Relaxed structures from a DFT study of these cases:
- an O vacancy with added H near the interface of amorphous Hf0.5Zr0.5O2 on amorphous SiO2
- an O vacancy near the interface of amorphous Hf0.5Zr0.5O2 on amorphous SiO2

They can include metastable forms and reference structures, such as a clean host or a free molecule. Learned potentials proposed many of the starting structures, and made any amorphous part.

A periodic cell (HHf20O149Si35Zr20, charge +3), relaxed in r2SCAN:
225
Lattice="11 0 0 0 11 0 0 0 24.4819" pbc="T T T"
Hf 8.1 7.357 0.108
Si 8.071 2.348 0.248
O 7.081 3.659 0.184
Zr 3.309 10.693 0.272
O 0.853 8.607 0.501
O 1.257 3.267 0.569
O 7.094 1.202 0.941
Hf 4.397 7.535 0.932
O 9.388 2.789 1.127
Zr 10.688 4.66 1.17
O 8.782 5.728 1.298
O 6.314 8.005 1.278
Hf 10.827 10.197 1.265
O 1.603 0.205 1.442
O 9.102 8.678 1.444
Zr 7.351 10.042 1.489
O 3.981 0.828 1.916
O 3.433 9.184 1.942
O 9.186 0.166 2.032
Zr 2.283 2.143 2.078
O 4.253 3.277 2.43
O 0.585 6.002 2.413
O 3.442 6.643 2.49
Hf 5.746 1.872 2.562
O 7.458 2.918 2.945
Hf 7.869 4.905 2.925
O 5.884 10.74 2.86
O 0.29 9.075 3.019
O 0.341 1.725 3.106
Hf 9.349 1.915 3.142
O 9.823 4.169 3.26
Hf 1.743 7.629 3.291
O 1.821 3.721 3.4
O 5.931 5.423 3.431
O 7.702 9.241 3.392
Zr 3.702 10.447 3.527
Zr 3.885 4.915 3.599
Zr 9.453 8.294 3.58
O 8.318 6.596 4.003
O 2.786 1.204 4.157
Zr 0.327 5.093 4.424
O 8.349 0.631 4.456
O 5.617 1.603 4.542
O 2.78 8.785 4.58
O 2.238 6.034 4.685
O 10.993 7.153 4.692
Zr 6.733 10.258 4.825
Hf 1.141 2.119 5.013
O 4.716 10.254 5.212
O 9.957 2.463 5.328
O 7.534 4.414 5.323
Zr 6.62 6.328 5.312
O 3.875 3.863 5.381
O 6.203 8.298 5.39
O 0.284 0.27 5.562
O 9.345 8.981 5.566
O 4.615 6.289 5.689
O 1.263 3.959 5.88
Hf 4.365 1.992 6.005
Zr 9.277 0.505 6.233
O 10.111 5.316 6.201
Hf 4.256 8.404 6.197
Zr 8.856 3.759 6.575
Hf 2.81 5.257 6.609
Zr 9.996 7.352 6.61
O 2.338 1.616 6.7
O 7.392 10.738 6.737
O 7.913 6.686 7.002
Zr 1.129 10.236 7.032
O 2.991 9.771 7.163
O 0.707 8.244 7.338
O 4.799 0.578 7.408
O 5.729 2.847 7.372
O 8.472 1.934 7.496
O 3.33 7.035 7.636
O 10.19 10.492 7.862
O 1.264 5.616 8.035
O 5.148 8.849 7.964
Zr 6.639 1.032 8.145
O 3.3 3.841 8.059
O 0.052 2.987 8.216
Zr 1.897 2.321 8.601
O 8.694 4.323 8.656
O 1.579 0.232 8.876
O 9.868 6.751 8.852
Hf 3.833 10.549 8.916
O 5.835 5.571 8.989
Hf 7.833 6.233 8.953
Hf 1.764 7.39 9.036
Hf 5.035 3.725 9.128
Zr 10.801 4.721 9.202
Hf 4.864 7.52 9.409
O 3.752 1.716 9.589
O 6.943 7.896 9.598
O 5.78 10.828 9.622
O 8.291 0.375 9.653
O 3.185 8.757 9.668
O 6.608 2.589 9.795
Zr 10.404 10.533 9.812
O 0.53 8.784 10.039
O 3.337 6.272 10.146
Hf 8.57 2.374 10.286
O 1.454 3.57 10.417
O 0.814 6.148 10.6
Zr 7.175 9.725 10.567
O 10.521 1.304 10.708
O 9.168 9.198 10.757
O 9.879 3.815 10.906
O 8.546 6.248 11.014
Zr 10.258 7.504 11.047
O 4.139 3.823 11.073
O 5.22 8.554 11.272
O 3.755 10.785 11.374
Hf 2.543 5.112 11.478
Hf 4.088 1.815 11.613
H 7.961 6.275 11.782
Hf 0.237 2.75 11.971
O 8.175 2.087 12.187
Si 4.192 9.455 12.169
O 7.294 10.632 12.272
O 2.279 1.977 12.467
O 5.64 1.663 12.775
O 10.752 7.594 12.916
Si 7.145 1.085 12.953
O 2.99 8.725 12.986
O 0.703 4.375 13.154
O 3.198 5.878 13.156
O 7.476 7.998 13.271
O 5.196 9.819 13.463
O 0.143 1.705 13.688
Si 1.689 1.361 13.922
Si 6.067 8.584 13.945
O 1.956 10.801 13.997
O 5.201 7.285 14.225
O 9.333 4.39 14.393
Si 4.143 6.043 14.435
Si 2.459 9.341 14.411
O 7.493 0.798 14.525
Si 0.017 7.596 14.501
Si 10.966 4.598 14.608
O 4.916 4.632 14.656
Si 8.183 7.821 14.761
O 2.591 2.114 14.997
O 1.217 8.514 14.962
O 0.222 6.125 15.064
O 9.649 8.262 15.119
O 7.753 6.365 15.236
O 7.147 9.134 15.287
Si 8.29 4.842 15.559
O 3.511 9.398 15.641
O 7.04 3.858 15.839
O 3.399 6.394 15.833
Si 7.609 10.83 15.779
O 0.434 3.7 15.851
Si 5.426 3.929 16.039
O 4.778 2.467 16.302
Si 3.238 1.997 16.481
O 9.056 10.878 16.462
O 6.503 0.118 16.877
O 9.184 4.97 16.874
O 3.021 0.512 17.038
O 0.179 1.367 17.011
Si 0.72 2.906 17.227
Si 3.329 9.946 17.174
O 4.912 4.827 17.291
Si 4.13 6.251 17.285
O 2.33 2.943 17.429
O 5.296 7.364 17.459
Si 9.897 0.617 17.663
O 2.292 9.04 18.015
O 4.634 9.837 18.075
Si 8.867 5.582 18.329
O 7.547 6.46 18.26
Si 6.118 10.349 18.25
O 9.04 1.772 18.449
O 3.068 6.512 18.463
O 7.024 9.023 18.505
O 0.03 3.447 18.595
Si 6.416 7.513 18.627
O 10.098 6.524 18.716
O 10.285 10.504 18.761
Si 2.547 7.899 19.159
Si 9.627 3.036 19.314
O 8.63 4.306 19.278
O 6.192 0.36 19.47
O 1.153 7.627 19.846
O 5.867 7.177 20.108
Si 10.64 7.204 20.061
O 3.573 8.356 20.346
Si 9.892 10.147 20.3
O 9.819 8.545 20.452
O 8.457 10.748 20.701
Si 7.047 0.509 20.815
O 9.738 2.707 20.907
O 7.216 2.088 21.03
O 10.509 6.101 21.247
Si 4.702 7.535 21.184
O 0.004 10.823 21.271
Si 8.412 2.793 21.846
O 3.997 6.214 21.8
O 6.234 10.897 22.062
O 7.927 4.279 22.256
O 5.411 8.427 22.363
Si 0.499 0.284 22.725
O 1.054 1.822 22.719
O 1.13 7.471 22.656
O 5.283 4.176 22.827
Si 10.763 6.549 22.779
O 2.675 4.055 22.896
Si 3.949 5.096 22.987
Si 6.12 9.689 23.101
O 1.8 10.237 23.088
O 8.593 1.972 23.245
Si 6.753 4.594 23.338
O 9.534 7.428 23.296
Si 2.016 2.772 23.632
Si 1.68 8.608 23.618
O 6.806 6.138 23.726
O 10.946 5.333 23.835
O 7.515 9.315 23.867
O 10.498 10.962 23.927
O 3.255 8.545 23.996
O 3.096 1.753 24.306
O 3.988 5.877 24.403
O 5.265 10.23 24.397

A periodic cell (HHf20O149Si35Zr20, charge +1), relaxed in r2SCAN:
225
Lattice="11 0 0 0 11 0 0 0 24.4819" pbc="T T T"
O 7.061 3.732 0.091
Hf 8.011 7.379 0.115
Si 8.015 2.411 0.202
Zr 3.275 10.755 0.272
O 0.77 8.672 0.463
O 1.199 3.314 0.565
O 7.048 1.285 0.937
Hf 4.311 7.578 0.943
O 9.319 2.833 1.11
Zr 10.616 4.683 1.158
O 6.223 8.009 1.226
Hf 10.782 10.281 1.238
O 1.552 0.271 1.319
O 9.049 8.757 1.359
O 8.684 5.897 1.493
Zr 7.279 10.123 1.472
O 3.97 0.869 1.91
O 3.367 9.243 1.947
O 9.102 0.182 1.996
Zr 2.242 2.152 2.088
O 0.616 5.958 2.332
O 4.22 3.341 2.498
O 3.414 6.694 2.525
Hf 5.686 1.941 2.728
O 5.85 10.806 2.942
O 0.254 1.692 3.035
O 7.396 3.01 2.995
O 0.22 9.114 2.95
Hf 9.282 1.935 3.117
O 9.805 4.183 3.246
Hf 7.859 4.993 3.171
Hf 1.672 7.672 3.292
O 7.556 9.136 3.285
O 1.756 3.659 3.446
Zr 9.351 8.262 3.387
O 5.923 5.464 3.63
Zr 3.704 10.476 3.558
Zr 3.889 4.995 3.682
O 2.572 1.066 3.984
O 8.328 6.646 4.318
O 8.206 0.621 4.373
Zr 0.355 5.057 4.386
O 10.934 7.169 4.501
O 2.699 8.803 4.597
O 5.368 1.698 4.673
O 2.176 6.034 4.69
Zr 6.708 10.104 4.864
Hf 1.126 2.048 5.012
O 9.989 2.38 5.223
O 9.242 9.101 5.314
O 4.704 10.169 5.258
O 3.872 3.893 5.412
O 7.6 4.407 5.431
O 6.16 8.174 5.478
O 0.289 0.213 5.626
Zr 6.503 6.212 5.653
O 4.46 6.304 5.655
O 1.242 3.91 5.888
Zr 9.213 0.389 6.107
O 10.151 5.345 6.099
Hf 4.141 8.37 6.205
Zr 9.798 7.363 6.29
Hf 4.448 2.183 6.38
Zr 9.018 3.657 6.589
O 2.42 1.62 6.662
Hf 2.74 5.17 6.662
O 7.314 10.65 6.737
O 8.019 6.742 7.113
Zr 0.919 10.111 7.134
O 8.375 1.847 7.223
O 0.44 8.065 7.288
O 2.843 9.709 7.373
O 3.118 7.027 7.531
O 4.875 0.546 7.584
O 5.896 2.881 7.657
O 9.886 10.31 7.774
O 3.398 3.685 8.018
O 5.093 8.699 7.977
O 0.017 2.98 8.137
O 1.21 5.509 8.131
O 5.742 5.729 8.213
Zr 6.764 0.964 8.283
O 8.793 4.239 8.545
Zr 1.845 2.207 8.582
O 0.995 0.342 8.721
Hf 1.66 7.392 8.908
Hf 7.689 5.973 8.981
Hf 4.017 10.332 9.015
Hf 5.079 3.968 9.318
Zr 10.804 4.575 9.331
Hf 4.869 7.346 9.432
O 9.65 6.435 9.541
O 3.365 1.261 9.604
O 8.434 1.083 9.721
O 3.157 8.506 9.738
O 6.042 10.425 9.657
Zr 10.139 10.755 9.767
O 6.914 7.539 9.915
O 0.409 8.864 9.852
O 3.708 5.787 10.005
O 5.957 2.174 10.139
O 6.862 4.578 10.275
O 1.382 3.519 10.402
O 1.034 6.256 10.631
Hf 7.954 2.86 10.668
O 9.036 9.226 10.715
O 9.814 3.673 11.017
Zr 10.334 7.609 10.995
O 10.902 0.91 11.13
O 3.998 3.624 11.11
Zr 7.036 9.358 11.072
O 5.084 8.277 11.386
O 3.886 10.562 11.386
Hf 4.202 1.645 11.497
Hf 2.578 5.022 11.533
Hf 0.264 2.598 12.002
O 7.326 10.905 12.227
Si 4.203 9.284 12.309
O 2.379 1.867 12.448
O 7.838 2.429 12.543
H 1.507 8.034 12.65
O 0.546 7.823 12.769
O 5.419 1.545 13.026
O 7.337 8.223 13.029
O 1.032 4.335 13.093
O 3.438 5.953 13.061
Si 6.988 1.181 13.155
O 2.925 8.699 13.161
Si 8.602 7.129 13.265
O 5.247 9.689 13.505
O 0.324 1.858 13.867
Si 1.867 1.429 13.956
O 7.86 5.944 14.14
Si 6.238 8.614 14.214
O 2.029 10.858 14.167
O 9.67 4.136 14.359
Si 4.311 6.05 14.414
O 5.411 7.261 14.447
Si 0.113 7.612 14.391
O 9.547 7.935 14.41
Si 0.253 4.537 14.548
O 5.01 4.599 14.626
Si 2.413 9.382 14.587
O 7.446 0.878 14.669
O 0.433 6.124 14.829
O 2.798 2.194 15.006
O 1.092 8.636 15.131
Si 8.42 4.82 15.169
O 7.087 9.332 15.386
O 7.209 3.882 15.734
O 3.528 9.326 15.735
O 3.467 6.349 15.784
Si 7.656 10.815 15.847
O 0.715 3.851 15.926
Si 5.599 3.949 15.998
O 4.969 2.492 16.353
O 9.194 10.902 16.375
Si 3.425 2.03 16.488
O 9.11 5.493 16.469
O 3.157 0.535 17.008
O 0.318 1.418 16.975
O 6.764 0.241 17.115
Si 0.91 2.932 17.238
O 5.077 4.885 17.233
Si 4.205 6.265 17.239
Si 3.403 9.972 17.226
O 2.514 2.929 17.487
O 5.312 7.42 17.493
Si 10.008 0.648 17.572
Si 8.893 5.72 18.047
O 2.334 9.11 18.075
O 4.735 9.857 18.057
O 7.556 6.519 18.3
Si 6.196 10.389 18.343
O 9.158 1.796 18.371
O 3.101 6.523 18.394
O 0.17 3.473 18.578
O 10.136 6.574 18.601
O 7.055 9.047 18.649
Si 6.424 7.55 18.67
O 10.365 10.548 18.706
O 8.708 4.327 18.832
Si 2.568 7.886 19.132
Si 9.695 3.111 19.171
O 6.075 0.329 19.62
O 1.181 7.559 19.811
Si 10.637 7.221 19.982
O 5.852 7.16 20.138
Si 9.916 10.202 20.226
O 3.572 8.369 20.322
O 9.868 8.597 20.37
O 8.469 10.793 20.621
Si 7.067 0.552 20.847
O 9.7 2.911 20.794
O 7.239 2.139 20.963
O 10.437 6.155 21.195
Si 4.691 7.575 21.188
O 10.988 10.9 21.228
Si 8.401 2.903 21.769
O 3.951 6.289 21.835
O 7.845 4.371 22.14
O 6.334 0.011 22.172
O 5.378 8.539 22.321
O 1.041 7.508 22.649
Si 0.461 0.333 22.7
O 1.016 1.873 22.712
Si 10.656 6.599 22.741
O 5.216 4.222 22.788
O 2.609 4.116 22.894
Si 3.893 5.144 22.996
O 1.754 10.278 23.049
Si 6.1 9.75 23.119
O 8.593 2.1 23.186
Si 6.699 4.65 23.262
O 9.421 7.467 23.255
Si 1.97 2.822 23.639
Si 1.614 8.658 23.595
O 6.752 6.191 23.652
O 10.789 5.373 23.807
O 10.434 0.009 23.876
O 7.475 9.345 23.888
O 3.189 8.586 23.985
O 3.075 1.818 24.286
O 3.937 5.904 24.421
O 5.239 10.271 24.415

A periodic cell (HHf20O149Si35Zr20, charge +1), relaxed in r2SCAN:
225
Lattice="11 0 0 0 11 0 0 0 24.4819" pbc="T T T"
O 7.062 3.76 0.072
Hf 8.004 7.4 0.107
Si 8.002 2.434 0.192
Zr 3.272 10.776 0.265
O 0.766 8.705 0.471
O 1.188 3.329 0.557
O 7.034 1.32 0.943
Hf 4.3 7.596 0.937
O 9.306 2.858 1.101
Zr 10.616 4.696 1.167
O 6.211 8.019 1.202
Hf 10.775 10.319 1.243
O 1.557 0.295 1.317
O 9.048 8.796 1.338
Zr 7.273 10.152 1.461
O 8.671 5.976 1.554
O 3.974 0.898 1.905
O 3.368 9.27 1.949
O 9.084 0.211 1.989
Zr 2.239 2.172 2.08
O 0.629 5.972 2.324
O 4.216 3.375 2.506
O 3.413 6.719 2.529
Hf 5.684 1.971 2.729
O 0.203 9.139 2.948
O 5.855 10.829 2.946
O 0.235 1.707 3.015
O 7.387 3.053 3.005
Hf 9.267 1.965 3.108
O 9.8 4.21 3.245
Hf 7.854 5.035 3.22
Hf 1.662 7.7 3.284
Zr 9.336 8.26 3.347
O 7.535 9.123 3.257
O 1.73 3.663 3.448
Zr 3.716 10.505 3.55
Zr 3.903 5.032 3.693
O 5.922 5.497 3.679
O 2.561 1.081 3.973
O 8.185 0.645 4.36
Zr 0.356 5.079 4.384
O 8.336 6.674 4.383
O 10.927 7.188 4.47
O 2.689 8.831 4.597
O 5.339 1.719 4.668
O 2.173 6.059 4.694
Zr 6.726 10.088 4.858
Hf 1.119 2.078 4.991
O 9.976 2.41 5.22
O 4.722 10.168 5.245
O 9.207 9.132 5.276
O 3.859 3.911 5.414
O 7.604 4.433 5.463
O 6.165 8.166 5.509
O 0.264 0.241 5.572
Zr 6.492 6.209 5.748
O 4.443 6.32 5.674
O 1.234 3.929 5.891
Zr 9.192 0.432 6.088
O 10.151 5.373 6.089
Zr 9.766 7.39 6.247
Hf 4.134 8.39 6.192
Hf 4.437 2.2 6.379
Zr 9.037 3.688 6.614
O 2.404 1.635 6.652
Hf 2.734 5.188 6.664
O 7.31 10.675 6.735
Zr 0.917 10.137 7.056
O 8.357 1.881 7.221
O 8.048 6.775 7.167
O 0.438 8.1 7.216
O 2.831 9.719 7.337
O 4.867 0.561 7.589
O 5.884 2.903 7.645
O 3.152 7.03 7.58
O 9.895 10.338 7.735
O 3.389 3.703 8.022
O 5.085 8.763 7.964
O 1.185 5.549 8.104
O 0.013 3.004 8.152
O 5.79 5.768 8.181
Zr 6.753 0.994 8.287
Zr 1.84 2.239 8.576
O 8.795 4.271 8.567
O 1.017 0.339 8.68
Hf 1.596 7.436 8.862
Hf 3.97 10.343 8.999
Hf 7.745 6.037 9.053
Hf 5.092 3.994 9.333
Zr 10.813 4.616 9.361
Hf 4.832 7.344 9.353
O 3.358 1.277 9.6
O 8.446 1.092 9.704
O 9.665 6.431 9.655
O 3.108 8.509 9.694
O 5.985 10.468 9.742
Zr 10.199 10.784 9.711
O 0.293 8.873 9.801
O 6.931 7.663 9.9
O 3.789 5.745 10.017
O 5.982 2.206 10.109
O 6.866 4.624 10.284
O 1.4 3.547 10.405
Hf 7.976 2.885 10.636
O 1.093 6.265 10.601
O 9.831 3.688 11.023
O 10.937 0.949 11.065
O 4.012 3.602 11.131
O 9.096 9.374 11.058
Zr 10.487 7.582 11.175
Zr 6.816 9.33 11.171
O 4.984 8.201 11.32
O 3.806 10.518 11.362
Hf 4.185 1.619 11.485
Hf 2.617 5.038 11.552
H 8.981 9.968 11.845
Hf 0.282 2.622 12.007
Si 4.112 9.222 12.267
O 7.564 10.85 12.274
O 2.385 1.844 12.453
O 7.872 2.418 12.504
O 0.477 7.731 12.827
O 5.494 1.415 12.92
O 7.353 8.127 13.017
Si 7.074 1.143 13.123
O 1.041 4.328 13.108
O 3.486 5.905 13.09
O 2.964 8.632 13.206
Si 8.615 7.028 13.289
O 5.378 9.637 13.261
O 0.309 1.829 13.842
Si 1.843 1.363 13.943
O 7.814 5.844 14.121
O 1.945 10.785 14.094
Si 6.261 8.588 14.172
O 9.684 4.114 14.389
Si 0.096 7.552 14.394
Si 4.336 6.033 14.451
O 5.391 7.286 14.463
O 9.498 7.808 14.493
Si 0.269 4.523 14.578
Si 2.341 9.315 14.554
O 7.466 0.913 14.669
O 5.06 4.594 14.661
O 0.458 6.084 14.914
O 2.794 2.082 15.007
Si 8.414 4.776 15.186
O 1.039 8.602 15.169
O 7.065 9.37 15.327
O 3.493 9.341 15.682
O 7.231 3.813 15.771
O 3.508 6.313 15.833
Si 7.667 10.827 15.83
O 0.726 3.782 15.929
Si 5.622 3.9 16.023
O 4.977 2.44 16.324
O 9.206 10.878 16.353
Si 3.437 1.976 16.488
O 9.062 5.506 16.476
O 0.347 1.36 16.977
O 6.787 0.231 17.112
O 3.186 0.503 17.066
Si 0.934 2.877 17.244
Si 3.412 9.928 17.193
O 5.091 4.806 17.278
Si 4.257 6.21 17.28
O 2.54 2.896 17.476
O 5.409 7.326 17.5
Si 10.027 0.601 17.562
O 4.78 9.761 17.961
Si 8.932 5.688 18.066
O 2.357 9.071 18.061
Si 6.207 10.345 18.312
O 9.181 1.746 18.368
O 3.17 6.507 18.442
O 7.636 6.496 18.46
O 0.207 3.404 18.595
O 10.21 6.508 18.596
O 7.094 9.026 18.631
Si 6.474 7.525 18.707
O 10.369 10.497 18.696
O 8.749 4.272 18.808
Si 2.598 7.873 19.142
Si 9.722 3.058 19.17
O 6.045 0.269 19.601
O 1.214 7.538 19.827
Si 10.67 7.188 19.977
O 5.861 7.189 20.17
Si 9.909 10.165 20.216
O 3.583 8.4 20.331
O 9.885 8.559 20.357
O 8.451 10.744 20.598
Si 7.054 0.516 20.814
O 9.701 2.872 20.794
O 7.24 2.103 20.919
O 10.456 6.142 21.207
Si 4.688 7.596 21.203
O 10.962 10.889 21.227
Si 8.384 2.877 21.745
O 3.936 6.309 21.836
O 7.822 4.348 22.097
O 6.321 0.011 22.155
O 5.364 8.544 22.355
Si 0.448 0.344 22.689
O 1.011 1.884 22.698
Si 10.649 6.615 22.745
O 1.037 7.519 22.666
O 5.207 4.241 22.778
O 2.598 4.135 22.892
Si 3.884 5.161 22.992
O 1.745 10.295 23.043
Si 6.093 9.767 23.123
O 8.563 2.094 23.177
Si 6.698 4.66 23.232
O 9.416 7.493 23.245
Si 1.958 2.837 23.628
O 6.778 6.201 23.617
Si 1.603 8.68 23.599
O 10.761 5.396 23.825
O 10.431 0.037 23.879
O 7.472 9.37 23.887
O 3.18 8.613 23.989
O 3.067 1.839 24.28
O 3.936 5.919 24.418
O 5.241 10.304 24.42

A periodic cell (HHf20O149Si35Zr20, charge +1), relaxed in r2SCAN:
225
Lattice="11 0 0 0 11 0 0 0 24.4819" pbc="T T T"
O 7.053 3.73 0.072
Hf 8.013 7.375 0.099
Si 8.007 2.411 0.187
Zr 3.272 10.759 0.267
O 0.764 8.675 0.448
O 1.196 3.31 0.555
O 7.048 1.288 0.941
Hf 4.31 7.581 0.941
O 9.314 2.837 1.093
Zr 10.621 4.688 1.148
O 6.225 7.995 1.223
Hf 10.784 10.283 1.221
O 1.554 0.275 1.309
O 9.05 8.757 1.35
O 8.686 5.895 1.481
Zr 7.279 10.122 1.468
O 3.974 0.869 1.903
O 9.108 0.182 1.988
O 3.349 9.236 1.961
Zr 2.249 2.157 2.077
O 0.622 5.967 2.323
O 4.231 3.342 2.489
O 3.422 6.693 2.526
Hf 5.693 1.944 2.733
O 0.228 9.126 2.94
O 5.849 10.811 2.947
O 0.266 1.715 3.022
O 7.402 3.017 2.996
Hf 9.288 1.937 3.097
O 9.809 4.191 3.241
Hf 7.866 5.001 3.161
Hf 1.691 7.694 3.288
O 7.556 9.141 3.278
O 1.785 3.679 3.432
Zr 9.356 8.272 3.37
O 5.925 5.462 3.641
Zr 3.712 10.48 3.561
Zr 3.881 4.988 3.676
O 2.579 1.071 3.975
O 8.326 6.658 4.301
O 8.209 0.63 4.363
Zr 0.367 5.075 4.37
O 10.941 7.187 4.485
O 2.715 8.806 4.61
O 5.37 1.713 4.682
O 2.182 6.049 4.691
Zr 6.718 10.116 4.863
Hf 1.141 2.056 5.004
O 10.004 2.37 5.199
O 9.24 9.118 5.298
O 4.714 10.182 5.266
O 3.88 3.91 5.419
O 7.615 4.422 5.446
O 6.168 8.189 5.49
O 0.31 0.22 5.625
Zr 6.501 6.224 5.635
O 4.461 6.329 5.671
O 1.243 3.92 5.87
Zr 9.227 0.388 6.095
O 10.15 5.371 6.075
Hf 4.16 8.392 6.229
Zr 9.821 7.391 6.273
Hf 4.457 2.199 6.395
Zr 9.063 3.65 6.552
O 2.43 1.632 6.662
Hf 2.742 5.194 6.665
O 7.323 10.666 6.736
O 8.025 6.795 7.114
Zr 0.946 10.144 7.149
O 8.395 1.857 7.208
O 0.469 8.093 7.246
O 2.875 9.726 7.386
O 4.895 0.559 7.601
O 3.16 7.032 7.592
O 5.901 2.899 7.678
O 9.896 10.325 7.762
O 3.401 3.711 8.019
O 5.142 8.707 8.013
O 0.027 3.016 8.117
O 1.19 5.542 8.089
O 5.76 5.758 8.236
Zr 6.792 0.99 8.285
O 8.797 4.235 8.504
Zr 1.839 2.231 8.585
O 0.994 0.37 8.731
Hf 7.763 5.902 8.909
Hf 1.617 7.413 8.91
Hf 4.044 10.355 9.038
Hf 5.068 3.983 9.342
Zr 10.815 4.604 9.346
Hf 4.79 7.335 9.418
O 3.372 1.288 9.598
O 9.636 6.415 9.576
O 8.416 1.103 9.735
O 3.126 8.522 9.73
O 6.088 10.445 9.683
O 0.353 8.878 9.799
Zr 10.129 10.739 9.769
O 3.703 5.776 10.024
O 5.94 2.192 10.167
O 6.935 7.351 10.189
O 6.881 4.582 10.272
O 1.374 3.529 10.398
O 1.026 6.239 10.59
Hf 7.925 2.858 10.728
O 8.978 9.253 10.744
O 9.794 3.659 11
O 10.868 0.912 11.126
O 3.977 3.645 11.135
H 6.865 6.913 11.055
Zr 10.369 7.635 11.098
Zr 7.036 9.526 11.211
O 5.083 8.294 11.321
O 3.903 10.573 11.342
Hf 4.169 1.668 11.508
Hf 2.546 5.051 11.581
Hf 0.253 2.599 11.996
O 7.437 0.048 12.302
Si 4.181 9.276 12.265
O 2.343 1.859 12.432
O 7.76 2.564 12.628
O 0.404 7.744 12.743
O 5.381 1.549 13.045
O 7.333 8.221 13.048
O 1.024 4.333 13.089
O 3.462 5.937 13.085
O 2.961 8.686 13.124
Si 6.959 1.287 13.239
Si 8.585 7.09 13.306
O 5.327 9.712 13.37
Si 1.829 1.398 13.94
O 0.292 1.856 13.854
O 7.788 5.902 14.141
O 1.975 10.829 14.099
Si 6.226 8.644 14.215
Si 0.088 7.577 14.323
O 9.663 4.152 14.355
Si 4.318 6.061 14.445
O 5.38 7.31 14.459
O 9.496 7.838 14.492
Si 2.354 9.337 14.496
Si 0.249 4.547 14.558
O 5.043 4.622 14.65
O 7.389 0.965 14.75
O 0.456 6.112 14.856
O 2.778 2.153 14.982
O 1.044 8.622 15.083
Si 8.401 4.807 15.173
O 7.042 9.401 15.383
O 3.486 9.325 15.647
O 7.214 3.847 15.759
O 3.483 6.331 15.823
O 0.699 3.819 15.921
Si 7.654 10.856 15.878
Si 5.604 3.925 16.011
O 4.965 2.46 16.311
O 9.213 10.913 16.335
Si 3.42 2.001 16.459
O 9.084 5.496 16.466
O 3.152 0.513 16.992
O 0.342 1.39 16.974
Si 3.403 9.941 17.145
O 6.843 0.256 17.206
Si 0.923 2.91 17.232
O 5.069 4.826 17.267
Si 4.216 6.218 17.276
O 2.53 2.915 17.46
O 5.344 7.352 17.53
Si 10.022 0.63 17.555
O 4.778 9.816 17.905
Si 8.924 5.707 18.05
O 2.368 9.08 18.036
O 9.179 1.78 18.359
O 3.112 6.493 18.428
O 7.603 6.505 18.378
Si 6.19 10.353 18.352
O 0.201 3.439 18.588
O 10.185 6.549 18.585
Si 6.442 7.512 18.711
O 7.047 9.017 18.683
O 10.351 10.519 18.688
O 8.745 4.307 18.823
Si 2.587 7.883 19.12
Si 9.719 3.086 19.166
O 5.992 0.245 19.661
O 1.196 7.593 19.816
Si 10.658 7.216 19.967
O 5.863 7.126 20.178
Si 9.894 10.182 20.208
O 3.602 8.382 20.299
O 9.861 8.577 20.357
O 8.437 10.764 20.592
Si 7.035 0.521 20.839
O 9.695 2.881 20.789
O 7.226 2.109 20.923
O 10.459 6.15 21.183
Si 4.689 7.577 21.194
O 10.957 10.894 21.217
Si 8.381 2.875 21.743
O 3.923 6.307 21.845
O 7.825 4.345 22.109
O 6.338 0.022 22.201
O 5.37 8.545 22.329
O 1.052 7.504 22.644
Si 0.451 0.331 22.68
O 1.016 1.869 22.696
Si 10.665 6.597 22.728
O 5.204 4.232 22.774
O 2.601 4.12 22.893
Si 3.881 5.152 22.994
O 1.748 10.279 23.032
Si 6.097 9.75 23.13
O 8.567 2.084 23.169
Si 6.693 4.644 23.239
O 9.429 7.464 23.244
Si 1.964 2.82 23.626
O 6.764 6.186 23.627
Si 1.614 8.662 23.583
O 10.794 5.373 23.799
O 10.431 0.017 23.866
O 7.476 9.341 23.89
O 3.187 8.598 23.988
O 3.074 1.818 24.275
O 3.937 5.906 24.423
O 5.243 10.259 24.438
